Compound; Symmetry; System; Theory; Result
YbPdIn4; Cmcm; -; r2SCAN meta-GGA; "ε2^inter(0.5 eV) 116; ε2^inter(0.75 eV) 57; ε2^inter(1 eV) 38; ε2^inter(1.25 eV) 38; ε2^inter(1.5 eV) 33; ε2^inter(2 eV) 26"
RuPd2Pt2; R-3m; -; r2SCAN meta-GGA; "shortest Ru–Pt bond length 2.69 angstrom; dNN(Pd–Pd) 2.75 angstrom"
Na3NpZr2S6; C2/m; -; r2SCAN meta-GGA; maximum ρλ over the transport axes 136 ×10⁻¹⁶ Ω m²
CaMoSbO6; C2/c; -; r2SCAN+U; "slope of Eg versus pressure -10.5 meV/GPa; computed dE_g/d ln V 0.95 eV; computed logarithmic volume derivative of the minimum direct bandgap 0.63 eV; d ln μ/d ln V of the magnetic moment μ 0.25; bulk modulus under hydrostatic loading 90.8 GPa"
Ba3CaBi6Se13; P21/m; -; r2SCAN+rVV10; "energy above hull (E_hull) 0.0 meV per atom; cohesive energy Ec 3.74 eV/atom; density ρ 6.63 g cm⁻³; DFT+SOC formation energy -1.093 eV/atom"
Sr5Ir2Ga5; C2/m; recoil-free γ-ray resonance absorption by iridium-193; r2SCAN meta-GGA; Ir IS vs. Ir metal 1.26 mm/s
Sr2FeAlO6; P4/mmm; -; r2SCAN+U; "ε2^inter(0.5 eV) 3.9; ε2^inter(0.75 eV) 4.2; ε2^inter(1 eV) 6.0; ε2^inter(1.25 eV) 3.5; ε2^inter(1.5 eV) 2.8; ε2^inter(2 eV) 3.1"
Rh5ZnIn4; P4/mmm; -; r2SCAN meta-GGA; "L* (CIELAB colour) 77; colour parameter a* 1; colour coordinate b* 5; CIELAB chroma C* 5"
AmIrH6; R-3m; -; HSE06 hybrid DFT; computed smallest direct gap 1.22 eV
La2Be2O5; C2/c; -; r2SCAN meta-GGA; "⟨q_Bader⟩(La) 2.14 e; ⟨q_Bader⟩(Be) 1.75 e; ⟨q_Bader⟩(O) -1.56 e"
C7H7NO2S; P21/c; -; r2SCAN+rVV10; "energy above hull (E_hull) 399 meV per atom; cohesive energy Ec 4.71 eV/atom; density ρ 1.58 g cm⁻³"
Ba4VN4; P-1; -; r2SCAN meta-GGA; "elastic modulus c45 -4.5 GPa; elastic modulus c46 -9.7 GPa; elastic modulus c56 -4.6 GPa"